DFT results

* am-HfO2 with a surface OH concentration of 6.7 per nm², surface Hf atom (bonded to 7 O; 2.6 Å below the adsorbate-free surface's top heavy atom) beside intact adsorbed Ta(NMe2)5, surface coverage 0.84 nm⁻²: r2SCAN ΔSCF on r2SCAN+rVV10 geometries (remark: its lab check passed, but had no case like this; one small patch, and a learned potential made the glass; a bond of the surface opens; less sure for a transition metal in a compound) binding energy offset of the hafnium 4f7/2 photoemission peak from the substrate's own peak 0.52 eV, initial-state component of the Hf 4f7/2 binding energy shift with respect to the substrate line 0.41 eV, final-state term of ΔEB(Hf 4f7/2) relative to the substrate peak 0.11 eV
* Ru(acac)3* → Ru(acac)2* + acac* on acac-modified Ru(10-15) (acac coverage 1.2 nm⁻²), 1.69 nm² cell, acac: acetylacetonate: RPBE//rev-vdW-DF2 (remark: the barrier may be far too high, as the path may not begin at the reactant's lowest pose) TS energy vs. gas-phase reactant 1.30 eV, difference in gas-referenced transition-state energy between the covered and clean surfaces (covered − clean) 1.78 eV
* short-circuited capacitor of tetragonal P4mm PbZr0.5Ti0.5O3(001) with Ni-terminated NiAl(001) electrodes, 16 cation planes thick, ending in (Zr,Ti)O2 below and PbO above, ordered alloy, CsCl-type NiAl strained to fit the film, abrupt single-domain model, polarized toward the top interface, at the interface that the polarization points away from: r2SCAN+rVV10 (remark: not checked against measurements) distance between the film's outermost cation plane and the first electrode plane 2.22 Å, buckling of the interfacial electrode plane 0.01 Å, area-normalized Bader charge of the adjacent half-electrode 2.72 e/nm², ⟨q_Bader⟩ of the film's outermost O atoms -1.22 e, furthest extent of the film's oxygen beyond its last cation layer towards the electrode 0.35 Å
* θ-Al2O3, vacancy–vacancy complex (V_O–V_O), charge -1, spin 1/2, on the O site with 3 Al at a mean 1.83 Å and the O site with 3 Al at a mean 1.79 Å, about C1 symmetry, nucleus: Al with 6 O at 1.84 to 2.04 Å, 5.28 Å from the atom with the most spin: hybrid DFT (HSE06) (remark: the isotropic part lacks core polarization) isotropic ²⁷Al HFCC 43.3 MHz, ²⁷Al anisotropic hyperfine constant b (A∥ = a + 2b) 0.55 MHz
* intermediate in the aqueous cleavage of the Si-H bond of SiH(SiH3)2-H (a cluster model of silicon) by HF, 6 further explicit waters, etchant at 1 mol/L, associative path; at this point: adduct: ωB97M-V/SMD//B3LYP-D4 Si–H(leaving group) Wiberg bond index 0.70, intrinsic atomic orbital partial charge on the central silicon atom 0.43 e, leaving H atom charge (IAO) -0.29 e, Si-F Wiberg bond order (new bond) 0.28
* wurtzite AlN, Al-site Mn (Mn_Al), charge -1, spin 5/2, about C3v symmetry, nucleus: Mn with 4 N at 2.06 to 2.08 Å, part of the defect and with the most spin: DD-PBE0 on HSE06 geometries site spin magnetisation (Voronoi-cell integration) 4.519 electrons
* hcp Co (No. 194), diffusion of Co-site Pt via Co vacancies, path: the lowest for long-range travel: DFT (PBEsol) (remark: a rival form or path lies close; the same calculation in RPBE missed its lab check) lowest principal value of the elastic dipole difference, saddle point minus orientation-averaged ground state (positive = expansive) -6.0 eV, intermediate principal value of the saddle-point elastic dipole tensor relative to the orientation-averaged ground state (positive = expansive) -0.5 eV, maximum eigenvalue of the elastic dipole difference P_saddle − ⟨Pgs⟩, with ⟨ ⟩ the average over orientations (positive = expansive) 9.0 eV
* TaN (tantalum nitride) (No. 187), Li solute, chemical-potential range limited by precipitation of the pure elements or by vacancies forming spontaneously, without other compounds as competing phases: RPBE on r2SCAN geometries (remark: not checked against measurements; a structure wasn't relaxed in its final electronic state) equilibrium interstitial diffusion activation energy Q in the Ta-rich limit, measured from its lowest-energy site 6.60 eV, equilibrium interstitial diffusion activation energy Q in the N-rich limit, measured from its lowest-energy site 8.49 eV
* TiN(111) with a mixed O/OH termination (O:OH = 2:1) filling all sites of the next N layer, adsorbed product of the step O-H* + AlMe3 → O-AlMe2* + CH4, surface coverage 1.08 nm⁻²: r2SCAN on r2SCAN+rVV10 geometries (remark: an idealized termination; the product may have lower forms) Φ (with adsorbate) 4.23 eV
* hexagonal BN, Be–vacancy complex (Be_B–V_B), at the measured lattice, charge -1, spin 1/2, about C1 symmetry, nucleus: B with 3 N at 1.39 to 1.45 Å, 1.39 Å from the atom with the most spin: hybrid DFT (HSE06) (remark: in a test radical the isotropic part was over 25% off the all-electron value) smallest-magnitude ¹¹B A-tensor principal component 0.50 MHz, middle ¹¹B hyperfine tensor eigenvalue (ordered by magnitude) -17.8 MHz, largest-magnitude principal value of A(¹¹B) -22.2 MHz, core-polarization contribution to the ¹¹B isotropic hyperfine coupling constant 1.19 MHz
* initially bare InP(110), after adsorbing 10.9 H per nm², removal of one surface atom as InH(g), 1.47 nm² cell: RPBE//r2SCAN+rVV10 (remark: not checked against measurements; a rebuilt layer, which a real surface needn't reach; an upper bound) lowest-energy removal cost among the sites examined, any ligands taken off the surface 2.08 eV
* the aqueous cleavage of the Sn-O bond of SnF3-OSi(OH)3 (a cluster model of a silicate of Sn) by H2O2 (keeping its O-O bond), 3 further explicit waters, etchant at 1 mol/L, a path on which the metal first binds the new group: ωB97M-V/C-PCM//B3LYP-D4 (remark: this method missed its lab check; includes the metal's uptake of water; the metal may hold too few waters; forms with a further bridge, which can be much lower, were left out) relative Gibbs energy of the pre-reactive complex (25 °C, separated reactants as zero) -111.7 kJ/mol, G(TS1) − G(separated reactants) for Sn–O formation at 25 °C -80.0 kJ/mol, free energy of intermediate 1 (bond not yet cleaved, new ligand other than water bound to the metal) at 25 °C with respect to the separated reactants -110.1 kJ/mol, free energy of the second transition state (2 hydrogen transfers) with respect to the isolated reactants at 25 °C -90.6 kJ/mol, G_rel of intermediate 2 after coordination of a new non-water ligand to the metal and before bond cleavage (25 °C, reference: separated reactants) -101.9 kJ/mol, ΔG(TS3, Sn–O cleavage) vs. separated reactants at 25 °C -54.6 kJ/mol
* monoclinic Ga2O3, Li–Zr complex (Li_Ga–Zr_Ga), lowest formation energy configuration for each q: hybrid DFT (HSE06) (remark: not checked against measurements) variation in defect formation energy with Fermi level at the top of the valence band, charge state -1, isotropic volume change of -1.5% 184 meV, variation in defect formation energy with Fermi level at the top of the valence band, charge state -1, isotropic volume change of +1.5% -191 meV, change in defect formation energy at -2% biaxial strain in the (001) plane for charge state -1, with the Fermi level at the VBM 271 meV, change in defect formation energy at +2% biaxial strain in the (001) plane for charge state -1, with the Fermi level at the VBM -442 meV, formation energy change ΔE_form at the VBM for defect charge -1 (uniaxial stress ∥ [100], -1% strain) 43 meV, formation energy change ΔE_form at the VBM for defect charge -1 (uniaxial stress ∥ [100], +1% strain) -47 meV
* V_O defect in amorphous In-Ga-Zn oxide, In/Ga/Zn = 1/1/2, number of atoms: 162, sample index: 4: DFT (r2SCAN) (remark: a learned potential made the glass; not checked against measurements) average energy across every O site after local relaxation only, relative to the most stable form found, +2 charge state 1.54 eV
* a rearranged form of amorphous Si3N4 with F and NH, after adsorbing 5.2 HF per nm², 1.16 nm² cell: r2SCAN+rVV10 (remark: a rebuilt layer, which a real surface needn't reach; one patch of a glass that a learned potential made) mean net atomic charge (Bader) before modification, surface N that gains 1 added H neighbors -2.38 e, average Bader charge on surface N atoms with 1 added H, after surface modification -2.01 e, mean interatomic distance, prior to modification, along the N–Si back bonds that stay intact, for surface N binding 1 added H 1.754 Å, post-modification average N–Si back-bond distance (unbroken bonds) at surface N sites with 1 added H 1.729 Å
* luzonite-type Ga3AlAs4, Cu interstitial (Cu_i), ordered alloy: DD-RSH-CAM (remark: a lower state may be missing; the guest may have taken a host atom's site; this method missed its lab check) minimum stable charge state -1 e
* isolated slab with 2 metal-atom layers built from bulk ferroelectric Pca21 ZrO2 in the (001) orientation, polar axis ∥ c, 1×2 cell (53 Å²), 1 O²⁻ per cell adsorbed on the (+) face and as many removed from the (−) face, signs from as-cut P: r2SCAN+rVV10 (remark: not checked against measurements; the film left that phase as it relaxed, and what it became depends on the search) interlayer relaxation between cation layers 1 and 2 relative to the bulk (numbered from the positive polar surface) -10.3 %
* HfSiO4 in non-crystalline form, reaction Hf-O + H2S → Hf-SH + H-O of one molecule with one Hf-O bond, scission of one 1.97 Å bond chosen for its low-energy product, with 6 O around the attacked hafnium and 2 Hf subtending 107° at the leaving oxygen: r2SCAN on r2SCAN+rVV10 geometries (remark: barely checked against measurements; a learned potential made the glass; other bonds change too; probably about 0.2 eV too low, to judge by coupled cluster on molecules; the search is unsure in glasses with a metal; includes the molecule's move from another atom, where it may react more easily; the attacked bond doesn't fully break) transition-state energy above the molecule's lowest state beside the bond 0.91 eV
* SiO2(101) (α-cristobalite, 4.9 single silanols/nm²), band of the Si-O stretch of OH bonded to Si and Y (one mode per cell) at the reacting site before the step Y-O-H* + HfCl4 → Y-O-HfCl3* + HCl (earlier: YCp3 binds at O-H and loses Cp as CpH, then H2O replaces the grafted group's Cp with OH, releasing CpH (twice)), 1.6 nm² surface cell: DFT (PBEsol) (remark: not checked against measurements; one OH had gained or lost an atom beforehand, which the equation doesn't show; rough, from few k-points) IR intensity per cell summed over both in-plane directions 61 km/mol
* wurtzite ZnO (No. 186), Ag–vacancy complex (Ag_Zn–V_Zn), charge 0, spin 1/2, about Cs symmetry, nucleus: O with 4 Zn at 1.98 Å, 2.98 Å from the atom with the most spin: DD-PBE0 on HSE06 geometries ¹⁷O hyperfine coupling (Axx + Ayy + Azz)/3 -4.17 MHz, axial component of the ¹⁷O hyperfine tensor, (A∥ − A_iso)/2 -6.14 MHz, site spin magnetisation (Voronoi-cell integration) 0.033 electrons
* ZrSi2 (zirconium silicide) (No. 63), Zr-site Na (Na_Zr), chemical-potential range limited by precipitation of the pure elements or by vacancies forming spontaneously, without other compounds as competing phases: DFT (r2SCAN) (remark: not checked against measurements) defect formation energy of dissolved Na, Zr-rich chemical potentials, bulk Na reference 2.90 eV, defect formation energy of dissolved Na, Si-rich chemical potentials, bulk Na reference 1.32 eV
* amorphous In-Ga-Zn oxide (In:Ga:Zn = 2:1:1), In atom (bonded to 6 O; 3.85 Å from the defect) at an O vacancy holding two H (charge 0; as two H on metals; the missing O was bonded to 1 In, 2 Ga and 1 Zn; nearest metals Ga at 1.7 Å, Zn at 1.8 Å, In at 2.2 Å, Ga at 3.1 Å and In at 3.7 Å): HSE06 on r2SCAN geometries (remark: such values missed their lab check, which had only other elements; a learned potential made the glass) C_Q (e²qQ/h) of ¹¹⁵In 110 MHz
* Ru substituting for Ni at the (011) twin boundary in MnP-type NiSi, 3.01 solute atoms per nm²: r2SCAN + Landauer transport (remark: this method missed its lab check on pure metals' clean boundaries; may not be converged) ΔγGB (specific resistance change from the clean GB) 0.43 fΩ m², AR 2.27 fΩ m², average reflection probability R 56.2 %, specific Landauer conductance (per unit area) 0.2472 ×10¹⁵ S/m²
* gas-phase reaction Cu(hfac)(CNMe) → Cu(hfac) + CNMe, CNMe: methyl isocyanide, hfac: hexafluoroacetylacetonato: a collision-limit estimate on r2SCAN-D4//PBE0-D3(BJ) (remark: not checked against measurements) upper bound on log10(k∞/s⁻¹) at 200 °C -7.8, upper bound on log10(k∞/s⁻¹) at 300 °C -3.3, upper bound on log10(k∞/s⁻¹) at 400 °C -0.2